DFT results

Compound	Space group	Case	Method	Calculated energy gap [eV]
Zn-Sc-Zr compound Zn2Sc2Zr	No. 139	cell parameters taken from Mg2Sc2Zr	AM05	0.0